First-principles data

| compound | symmetry | system | functional | result | experiment |
|---|---|---|---|---|---|
| wurtzite GaN | P63mc | +1% uniaxial strain along [1-100] | PBE0@PBE | theoretical E_g^dir 3.799 eV | unstrained GaN (hexagonal, P63mc): band gap = 3.5 eV (0 K) |
| GeSiO4 | C2 | +1.6% biaxial strain in the (001) plane, other dimensions held | DFT (LDA) | mean nearest-neighbour distance 1.641 Å; distance from silicon to the closest atom in its first coordination shell 1.604 Å; largest Si–ligand distance in the first coordination shell 1.627 Å | - |